Task: estimate the LDA result for a 5-layer-thick WSe₂ film stacked AbA-CaC-AcA-CbC-BcB (atomic planes listed from the bottom, A/B/C for anions and a/b/c for cations) (remark: not checked against measurements).
Answer: vertical distance between the adjacent surface atomic planes of layers 1 and 2, counted from the bottom 3.084 Å, vertical distance between the adjacent surface atomic planes of layers 2 and 3, counted from the bottom 3.074 Å, vertical distance between the adjacent surface atomic planes of layers 3 and 4, counted from the bottom 3.091 Å and vertical distance between the adjacent surface atomic planes of layers 4 and 5, counted from the bottom 3.065 Å

Q: What does LDA give for a stack of 4 MoS₂ monolayers arranged as AbA CaC AcA CaC (atomic planes listed from the bottom, A/B/C for anions and a/b/c for cations) (remark: not checked against measurements)?
A: The vertical distance between the adjacent surface atomic planes of layers 1 and 2, counted from the bottom is 2.895 Å, the vertical distance between the adjacent surface atomic planes of layers 2 and 3, counted from the bottom is 2.929 Å and the vertical distance between the adjacent surface atomic planes of layers 3 and 4, counted from the bottom is 2.925 Å.

Q: What does r²SCAN+rVV10 give for 6L-WS₂ in the AbA-BcB-AbA-BcB-AbA-BcB configuration (atomic planes listed from the bottom, A/B/C for anions and a/b/c for cations)?
A: The vertical distance between the adjacent surface atomic planes of layers 1 and 2, counted from the bottom is 3.132 Å, the vertical distance between the adjacent surface atomic planes of layers 2 and 3, counted from the bottom is 3.120 Å, the vertical distance between the adjacent surface atomic planes of layers 3 and 4, counted from the bottom is 3.119 Å, the vertical distance between the adjacent surface atomic planes of layers 4 and 5, counted from the bottom is 3.120 Å and the vertical distance between the adjacent surface atomic planes of layers 5 and 6, counted from the bottom is 3.132 Å.

Task: estimate the LDA result for an 8-layer stack of BN in Ab Bc Ca Ab Bc Ca Ab Bc stacking (sites lettered from the bottom, anions in capitals) (remark: not checked against measurements).
Answer: vertical distance between the adjacent surface atomic planes of layers 1 and 2, counted from the bottom 3.228 Å, vertical distance between the adjacent surface atomic planes of layers 2 and 3, counted from the bottom 3.233 Å, vertical distance between the adjacent surface atomic planes of layers 3 and 4, counted from the bottom 3.233 Å, vertical distance between the adjacent surface atomic planes of layers 4 and 5, counted from the bottom 3.233 Å, vertical distance between the adjacent surface atomic planes of layers 5 and 6, counted from the bottom 3.233 Å and vertical distance between the adjacent surface atomic planes of layers 6 and 7, counted from the bottom 3.233 Å

Task: estimate the r²SCAN+rVV10 result for a stack of MoS2, MoS2 and WS2 (bottom to top) in AbA BaB CbC stacking (registry given bottom first, anions in caps, strained to a shared lattice constant a) (remark: not checked against measurements).
Answer: vertical distance between the adjacent surface atomic planes of layers 1 and 2, counted from the bottom 3.120 Å and vertical distance between the adjacent surface atomic planes of layers 2 and 3, counted from the bottom 3.113 Å

Task: estimate the LDA result for a 4-layer stack of MoSi2N4 in AbBcBbA BcCaCcB CaAbAaC AbBcBbA stacking (atomic planes listed from the bottom, A/B/C for anions and a/b/c for cations) (remark: not checked against measurements).
Answer: vertical distance between the adjacent surface atomic planes of layers 1 and 2, counted from the bottom 2.998 Å, vertical distance between the adjacent surface atomic planes of layers 2 and 3, counted from the bottom 2.996 Å and vertical distance between the adjacent surface atomic planes of layers 3 and 4, counted from the bottom 2.998 Å

Task: estimate the LDA result for a stack of α-In2Se3 (fourfold side down), α-In2Se3 (fourfold side up) and α-In2Se3 (fourfold side down) (bottom to top) in AbBcA CbAaC BcCaB stacking (atomic planes listed from the bottom, A/B/C for anions and a/b/c for cations) (remark: not checked against measurements).
Answer: vertical distance between the adjacent surface atomic planes of layers 1 and 2, counted from the bottom 2.786 Å and vertical distance between the adjacent surface atomic planes of layers 2 and 3, counted from the bottom 2.890 Å

Q: What does r²SCAN+rVV10 give for a MoSe₂/WSe₂/MoSe₂ trilayer with a 3R-type lower interface and a 2H-type upper interface (AbA BcB CbC) (registry given bottom first, anions in caps, strained to a shared lattice constant a) (remark: not checked against measurements)?
A: The vertical distance between the adjacent surface atomic planes of layers 1 and 2, counted from the bottom is 3.269 Å and the vertical distance between the adjacent surface atomic planes of layers 2 and 3, counted from the bottom is 3.260 Å.